crystal  symmetry  method  ρ [g/cm^3]  energy relative to the most stable decomposition products [meV atom⁻¹]  cohesive energy [eV/atom]
Cs2TiS3  No. 63  DFT-r2SCAN  3.60  -67  4.12